Task: estimate the mBEEF result for the (110) surface of Cu<sub>2</sub>O<sub>3</sub> (copper(III) oxide) in Fdd2 (14.9 Å film).
Answer: E<sub>vac</sub> − E<sub>CBM</sub> 7.37 eV

Task: estimate the vdW-DF3-opt2 result for the CdZn<sub>2</sub>S<sub>2</sub>Se (10-10) surface in P6<sub>3</sub>mc (6.8 Å film).
Answer: E<sub>vac</sub> − E<sub>VBM</sub> 5.98 eV

Q: What does M05-2X give for monoclinic Cu4Zn2TiGeS8 in Pm?
A: The strong-absorption onset (α = 10 μm⁻¹) is 5.510 eV, the optical reflectance for 589 nm light is 15.86 %, the refractive index n (λ = 589 nm) is 2.324, the optical extinction coefficient at a wavelength of 589 nm is 0.000, the refractive index n (λ = 193 nm) is 3.086 and the optical extinction coefficient at a wavelength of 193 nm is 1.171.

Q: What does HSE give for the BiSO<sub>3</sub>F (100) surface in P2<sub>1</sub>/m (9.1 Å film)?
A: The E<sub>vac</sub> − E<sub>VBM</sub> is 7.59 eV.